CdZn2S3 [Cmc21, #36]
functional: Stillinger-Weber (force field)
E_mix (ref. CdS and ZnS, both P63mc): 10.22 meV atom⁻¹